DFT results

We ran r2SCAN on the 12 In atoms in amorphous oxide with a metal composition of In:Ga:Zn = 1:4:1 (defect-free quenched configuration #3) (remark: not checked against measurements; a learned potential made the glass) and found that its mean initial-state In 1s BE shift of the 8 atoms with 5 O nearest neighbors (vs. the overall In mean) is 0.02 eV and its mean initial-state In 1s BE shift of the 4 atoms with 6 O nearest neighbors (vs. the overall In mean) is -0.04 eV.